Simulation summary

TlBr2I [P63/mmc], Te substituting for I, 1 in 8 by HSE12s (remark: doubtful: differences from other cells or methods may come from unequal k-meshes, smearings or other settings) → theoretical maximum gap around the Fermi energy 1.224 eV, theoretical energy gap between occupied and unoccupied states 1.224 eV
RbNaZnS₂ [No. 15] by DFT-LDA (remark: doubtful: it includes the strain energy of another functional's geometry) → enthalpy of formation -1.11 eV per atom
Cs6RbKAu4P4 [Cm] by HSE06 hybrid DFT → mean atomic volume 34.5 Å³ per atom
Ca5S4Se [C2/m], (100) surface, 11.6 Å film by MS1 → electron affinity 2.50 eV
Ru3Pt2Ni [Cm], (010) surface, 5.4 Å film by HSE03 (remark: doubtful: it includes the strain energy of another functional's geometry) → surface energy per unit area 2.25 J/m²
(11-20)-oriented Hg₃ZnSe₂Te₂ surface [No. 160], 11.0 Å film by DFT (PBEsol) → electron affinity 4.53 eV
Mn₃TeO₈ [No. 12], neutral missing O atom (site 2 of 3), 36-atom cell, from the pure elements by BEEF-vdW (remark: not the ground state; doubtful: it includes the strain energy of another functional's geometry) → formation enthalpy 2.30 eV
HfZr2 [P-62m], Ta substituting for Zr (next to 6 Hf and 6 Zr), 25% Ta by r2SCAN meta-GGA → density of electronic states g(E) within roughly 0.4 eV on either side of the Fermi level 1.098 states/eV per atom